Calculations on the (001) surface plane of Zr2Y2N3 (space group C2/m) (thickness t = 5.5 Å) with HSE06 hybrid DFT (remark: doubtful: it includes the strain energy of another functional's geometry) yield a γ_surf of 1.88 J m⁻².
Calculations on the (110) surface of HfZrAg (space group P4/mmm) (6.8 Å film) with DFT-LDA (remark: doubtful: it includes the strain energy of another functional's geometry) yield a γ_surf of 2.20 J m⁻².
Calculations on the (100) surface plane of Co2CaB2N (space group I4/mmm) (thickness t = 5.1 Å) with HSE06 hybrid DFT (remark: doubtful: it includes the strain energy of another functional's geometry) yield a γ_surf of 1.50 J m⁻².
Calculations on the (100) surface plane of Hg4PbSe5 (space group Imm2) (thickness t = 8.8 Å) with r2SCAN meta-GGA yield a γ_surf of 0.16 J m⁻².